At the GGA-PBEsol level, S at the Se position (next to 3 Cd and 1 Mg) in MgCd6ZnSe8 (P-42m, tetragonal) (1 of 16 replaced) shows a ΔE_sub of -0.19 eV.
At the r2SCAN+rVV10 level, Pd substituting for Rh (site 2 of 5) in MoFeRh14 (P4/mmm) (1 in 28) shows a ΔE_sub of -0.04 eV.